Computed values

Formula  Space group  Theory  Result
FeNi2RhN  P4/mmm  DFT-r2SCAN  interband ε2 (0.5 eV) 55; interband ε2 (0.75 eV) 37; interband ε2 (1 eV) 33; interband ε2 (1.25 eV) 30; interband ε2 (1.5 eV) 22; interband ε2 (2 eV) 17
CrO3  P21/c  r2SCAN+rVV10  mean Bader charge (Cr) 2.17 e; mean Bader charge (O) -0.72 e